DFT results

| crystal | system | theory | remark | surface-normal component of the infrared intensity per cell [km/mol] |
|---|---|---|---|---|
| SiO<sub>2</sub> (amorphous, surface OH: 4.1 nm⁻²) | band of the O-H stretch of hydrogen-bonded OH bonded to Si (the 3rd highest in wavenumber of 3 such; one mode per cell) at the reacting site before the step O-H* + (O)2Hf(NEtMe)2* → (O)3Hf(NEtMe)* + HNEtMe (earlier: Hf(NEtMe)4 binds at O-H and loses NEtMe as HNEtMe, then the grafted group loses NEtMe as HNEtMe to another O-H), simulation cell of 1.5 nm² | rev-vdW-DF2 | not checked against measurements; one small patch, and a learned potential made the glass | 0.2 |
| H–Si(100)(2×1) with one Si–H bond per dimer atom | band of the bend of SiH bonded to three Si (6 modes per cell) at the reacting site before the step Si-H* + CoCp2 → Si-C5H5* + CoH(C5H5), simulation cell of 1.2 nm² | r²SCAN+rVV10 | not checked against measurements | 0.7 |